Calculated properties

r2SCAN+rVV10 with HSE06 band edges + a hydrogenic model with r2SCAN's band mass gives Ge on Te's site in trigonal Te [P3121] (remark: an unsure finite-size correction; spin-orbit coupling matters here, and is left out; this method missed its lab check) a transition level above valence band (-1/-2) of 0.01 eV and a transition level below conduction band (-1/-2) of 0.60 eV.